| Crystal | Space group | Method | 450 nm reflectance [%] | 550 nm reflectance [%] | 633 nm reflectance [%] | 650 nm reflectance [%] |
|---|---|---|---|---|---|---|
| Y3Rh2Ga9 | Immm | r²SCAN | 54 | 55 | 59 | 60 |